Simulation summary

With rev-vdW-DF2, we obtain for MoOCl adsorbed on the Si-terminated (10-11) surface of hexagonal MoSi2 a d_Mo–O of the adsorbed species of 2.09 Å. Calculations on MoO(PhEt) adsorbed on Mo(111) (PhEt: ethylbenzene) with rev-vdW-DF2 yield a d_Mo–O of the adsorbed species of 1.98 Å.